First-principles data

DFT (PBE) predicts that the (0 0 1) surface plane of rock-salt NbC (Fm3̄m, #225) (d_slab = 9.0 Å) has a surface energy of 1.44 J/m². Experiment gives NbC (Fm-3m) a mean surface energy of 2.35 J/m².

HSE03 gives TlNaF2 (R-3m) a calculated largest gap near E_F of 3.174 eV and a calculated energy separation between the highest filled and lowest empty states of 3.174 eV.